compound  space group  case  observed  functional  remark  net magnetization [Bohr magnetons per atom]
tetragonal Ir₄Co intermetallic  No. 87  -  -  DFT-PBEsol  doubtful: two programs disagree under PBEsol  0.3
cubic ordered NpAs₀.₂₅P₀.₇₅  No. 229  -  -  DFT (r2SCAN)  -  2.0
monoclinic Fe₂P₂O₇  No. 12  -  -  LDA+U  -  0.7
tetragonal UCuBi₂ intermetallic  No. 129  -  -  DFT-PBEsol  not the ground state  0.6
trigonal Rh₃NiGa₂ intermetallic  No. 164  (112̄0)-oriented surface, 6.3 Å thick film  -  hybrid DFT (HSE06)  -  0.3
monoclinic iron silicide (Fe₁₀Si)  No. 12  -  -  DFT (r2SCAN)  -  2.3
monoclinic strontium lead copper oxide (SrPb₃Cu₂O₆)  No. 5  -  -  DFT-PBEsol  -  0.0
orthorhombic IrNi₅Cu₂ intermetallic  No. 71  -  -  DFT (LDA)  doubtful: the smearing may have much effect on the result  0.0
tetragonal manganese cobalt selenide (MnCoSe₂)  No. 115  free-standing 2D crystal, 4L  -  rVV10  doubtful  0.3
NdBiSbO4I  I4/mmm  -  -  DFT-PBEsol  -  0.4
rhombohedral barium hafnium ruthenium oxide (Ba₄HfRu₃O₁₂)  No. 166  -  -  DFT (r2SCAN)  -  0.2
CrSb3Se4S4  C2/m  -  -  r²SCAN+rVV10+SOC  -  0.2
orthorhombic Fe₅CoPt₄ intermetallic  No. 47  -  -  optB88-vdW  -  1.7
tetragonal FeCo₃Ga₂ intermetallic  No. 123  (101)-oriented surface, 10.8 Å thick film  -  DFT-PBEsol  -  0.8
VRh₈ intermetallic  -  slab cut parallel to the (100) plane, t_film ≈ 8 Å, surface ∥ parent {110}_cubic, outermost Rh → Co  -  BEEF-vdW  doubtful  0.7
orthorhombic NbCo₆Al₅ intermetallic  No. 65  (010)-oriented surface, 12.2 Å thick film  -  DFT (r2SCAN)  -  0.2
monoclinic cobalt titanium selenide (CoTi₂Se₄)  No. 12  -  -  optB88-vdW  -  0.1
Be3Mn4Si3O12S  P-43n  -  -  hybrid DFT (HSE06)  not the ground state  0.9
FeIr2  C2/m  (100) surface, 4.7 Å film  -  hybrid DFT (HSE06)  not the ground state  1.4
orthorhombic KH₂NiPO₅  No. 31  -  -  DFT-PBEsol  -  0.2
tetragonal Fe₅CoNi₄ intermetallic  No. 123  (110)-oriented surface, 7.0 Å thick film  -  hybrid DFT (HSE06)  -  2.1
cubic Mn₂ZnGa intermetallic  No. 225  -  -  hybrid DFT (HSE06)  -  1.9
rock salt AmP  -  -  -  hybrid DFT (HSE06)  -  3.0
trigonal MnS₂O₆F₂  No. 147  free-standing 2D crystal, 3L  -  HISS  -  0.5
HfFeRhAl intermetallic  -  slab cut parallel to the (110) plane, thickness ≈ 9 Å  -  DFT-PBEsol  -  0.2
VSnPtSe6  Cm  -  -  HSE06+D3(BJ)  -  0.2
hexagonal CoNi intermetallic  No. 187  -  Co0.5Ni0.5 (alloy, Fm-3m): saturation moment per atom = 1.14 μB  TPSS  -  1.2
hexagonal EuHg₃ intermetallic  No. 194  (0001)-oriented surface, 10.1 Å thick film  -  hybrid DFT (HSE06)  not the ground state  1.8
hexagonal lanthanum plutonium bromide (La₃PuBr₁₂)  No. 174  -  -  DFT (r2SCAN)  -  0.3
Ca2CoO3  Immm  -  -  BEEF-vdW  -  0.2
NdTe2  P4/nmm  -  -  DFT-PBEsol  -  1.1
tetragonal U₂Ni₂Sn intermetallic  No. 127  (100)-oriented surface, 10.0 Å thick film  -  BEEF-vdW  -  0.5